Computed values

Al2 La1 Y1 (space group Amm2) | DFT (PBEsol) | room-temperature resistivity 96.5 micro-ohm cm